Computed values

Crystal	Space group	Case	Method	Average nearest-neighbor distance ⟨dNN⟩ [angstrom]	Film thickness (nucleus to nucleus) [angstrom]	Minimum nearest-neighbour distance [angstrom]
tetragonal TaMo2SbN2 (110)	P4mm, tetragonal	thickness t = 8.7 Å	PBEsol	2.183	9.204	1.872